Calculations on ordered Cs0.25Rb0.25K0.5Cl (P2/m) with AM05 yield a calculated Eg (direct) of 5.004 eV.